Simulation summary

formula, case, theory, "μe (AMSET, 600 K) [cm²/(V s)]", electron mobility μe at 600 K along the second-highest-mobility axis (AMSET) [cm²/(V s)], POP share of the total electron scattering rate at 600 K (pure crystal) [%], intrinsic electron–polar-phonon scattering rate at 600 K [per ps], "μe (n = 10¹⁹ cm⁻³, 600 K, AMSET) [cm²/(V s)]", AMSET n-type conductivity at 600 K for n = 10¹⁹ cm⁻³ [S/cm]
sulvanite-type Cu3VTe4, "temperature: 600, bands: hse06, carriers: electrons, doping: 19", "AMSET without the carriers' screening of phonons (r²SCAN's bands fitted to HSE06's, with spin-orbit coupling)", 29, 29, 90, 42.0, 20, 32